[harmonic transition-state theory on RPBE//rev-vdW-DF2] elementary step RhCl2* → RhCl* + Cl* on Si-covered Rh(111) with 15.9 preadsorbed Si atoms per nm², cell cross-section 1.01 nm^2 (remark: a bond is so stretched that an adsorbate may be little more than its pieces): log10 of the rate constant of the forward reaction in s⁻¹ at 200 °C = 9.5, log10 of the rate constant of the forward reaction in s⁻¹ at 300 °C = 10.1, log10 of the rate constant of the forward reaction in s⁻¹ at 400 °C = 10.4
[harmonic transition-state theory on RPBE//rev-vdW-DF2] the reaction Al(hfac)(CH3)2* → Al(CH3)2* + hfac* on Ru(0001), hfac: hexafluoroacetylacetonate (remark: only an estimate, as no saddle converged; further bonds break past the saddle; the reactant is unbound in this method, so this means little): log10 of the rate constant of the forward reaction in s⁻¹ at 200 °C = 5.4, log10 of the rate constant of the forward reaction in s⁻¹ at 300 °C = 6.9, log10 of the rate constant of the forward reaction in s⁻¹ at 400 °C = 8.1
[harmonic transition-state theory on r²SCAN+rVV10//rev-vdW-DF2] *Mo(NH3)Cl2 → *Mo(HCl)(NH2)Cl on β-Mo2N(001) (Mo/N termination) (remark: the same calculation in rev-vdW-DF2 missed its lab check on barriers): log10 of the rate constant of the forward reaction in s⁻¹ at 200 °C = -4.7, log10 of the rate constant of the forward reaction in s⁻¹ at 300 °C = -1.7, log10 of the rate constant of the forward reaction in s⁻¹ at 400 °C = 0.5, common logarithm of the rate constant of the back reaction in s⁻¹ at 300 °C = 10.1
[harmonic transition-state theory on optB88-vdW//rev-vdW-DF2] dissociation of adsorbed NH3 into adsorbed NH2 and H on the Ir(111) surface precovered with 1.2 MeCp ligands per nm², cell cross-section 1.61 nm^2 (remark: the same calculation in rev-vdW-DF2 missed its lab check on clean surfaces' barriers): log10 of the rate constant of the forward reaction in s⁻¹ at 200 °C = 1.4, log10 of the rate constant of the forward reaction in s⁻¹ at 300 °C = 3.3, log10 of the rate constant of the forward reaction in s⁻¹ at 400 °C = 4.7, log10 of the reverse rate coefficient in s⁻¹ per surface site at 300 °C, for unit coverages of the reacting species = 6.5
[harmonic transition-state theory on RPBE//rev-vdW-DF2] splitting of surface-bound N2H4 into 2 surface-bound NH2 fragments on molybdenum(110) with a pre-existing fluorine coverage of 7.1 atoms per nm², cell cross-section 1.12 nm^2 (remark: the layer rearranges into a higher form than its reference, and a lower one may exist): log10 of the rate constant of the forward reaction in s⁻¹ at 200 °C = 9.7, log10 of the rate constant of the forward reaction in s⁻¹ at 300 °C = 10.4, log10 of the rate constant of the forward reaction in s⁻¹ at 400 °C = 10.9, log10 of the reverse rate coefficient in s⁻¹ per surface site at 300 °C, for unit coverages of the reacting species = -7.0
[harmonic transition-state theory on rev-vdW-DF2] HCHO* dissociation to HCO* + H* over the hexagonal MoSi2(10-11) surface with Si termination (remark: this method missed its lab check on barriers): log10 of the rate constant of the forward reaction in s⁻¹ at 200 °C = 3.9, log10 of the rate constant of the forward reaction in s⁻¹ at 300 °C = 5.4, log10 of the rate constant of the forward reaction in s⁻¹ at 400 °C = 6.5, log10 of the reverse rate coefficient in s⁻¹ per surface site at 300 °C, for unit coverages of the reacting species = 5.6, log₁₀ of the surface reaction probability per collision from the gas phase at 300 °C = 0.0
[harmonic transition-state theory on r²SCAN+rVV10//rev-vdW-DF2] the reaction Ti(CH3CH(CH3)O)(CH3C(CH3)O)* → Ti(CH3CH(CH3)O)* + CH3C(CH3)O* on Si-terminated C49-TiSi2(021) (axes a < c < b) (remark: the same calculation in rev-vdW-DF2 missed its lab check on barriers; the surface itself rearranges): log10 of the rate constant of the forward reaction in s⁻¹ at 200 °C = 0.3, log10 of the rate constant of the forward reaction in s⁻¹ at 300 °C = 2.5, log10 of the rate constant of the forward reaction in s⁻¹ at 400 °C = 4.1, log10 of the reverse rate coefficient in s⁻¹ per surface site at 300 °C, for unit coverages of the reacting species = 8.8
[harmonic transition-state theory on rev-vdW-DF2] decomposition of adsorbed CC(O)CHCO to adsorbed OCCHCO and adsorbed atomic carbon on the Co(0001) surface (remark: this method missed its lab check on barriers): log10 of the rate constant of the forward reaction in s⁻¹ at 200 °C = 6.8, log10 of the rate constant of the forward reaction in s⁻¹ at 300 °C = 7.9, log10 of the rate constant of the forward reaction in s⁻¹ at 400 °C = 8.6, log10 of the reverse rate coefficient in s⁻¹ per surface site at 300 °C, for unit coverages of the reacting species = 6.5